Computed values

At the PBEsol level, Au4TiCu (#12) (2/2 superlattice) shows an average distance from Ti to its 12 nearest neighbors of 2.830 Å.
At the r²SCAN level, TiCrAu10 (Pmma) (2 + 2 superlattice) shows an average distance from Ti to its 12 nearest neighbors of 2.872 Å.